Simulation summary

formula & space group & theory & remark & result & experiment \\
\hline
Co₃VS₄ & P4̄3m & PBEsol & without LO-TO splitting & highest Γ-point phonon frequency 474 cm^-1 & - \\
SnCa₃F₂ & Cmcm & WC & without LO-TO splitting & highest Γ-point phonon frequency 402 cm^-1 & - \\
MgAu₂SiSe₂Te₂ & C2 & PBEsol & - & electron band mass 0.38 mₑ & - \\
Mg₂Li₂Sr₃P₄ & P3̄m1 & OFR2 & - & V/N 22 Å3/atom & - \\
ordered In₀.₄Ga₀.₄Al₀.₂Sb & Imm2 & r2SCAN & - & V/N 31 Å3/atom & - \\
AuPdTi & I4mm & HSEsol & - & frequency of the lowest Γ-point optical mode (negative values denote imaginary frequencies) 142.1 cm^-1 & - \\
aluminium & R3̄m & HSE06 & - & calculated band gap 0.0 eV & Al (phase not stated): band gap = 0 eV (a metal, no gap) \\
CuCdPt₂ & P4/mmm & r2SCAN & - & ρ(300 K) 4 uOhm cm & - \\
Na3AsSe4 & I-43m & PET-OMAD-S+D3(BJ) (machine-learned potential) & - & V/N 22 Å3/atom & - \\
Hf6Nb2MoIn3 & Cmmm & PET-OMat-S (machine-learned potential) & - & G_VRH 47.92 GPa; polycrystalline Young's modulus (Hill) 125.7 GPa; Poisson's ratio (Voigt–Reuss–Hill average) 0.311; aggregate compressional wave velocity VP 3.934 km s⁻¹; vt (polycrystal) 2.061 km s⁻¹; θD from elastic constants 249.5 K & - \\
SrP4 & P21/c & PBEsol & - & frequency of the lowest Γ-point optical mode (negative values denote imaginary frequencies) 31.35 cm^-1 & - \\
HfZn₆O₈ & Fm3̄m & HISS & - & frequency of the lowest Γ-point optical mode (negative values denote imaginary frequencies) 37.28 cm^-1 & - \\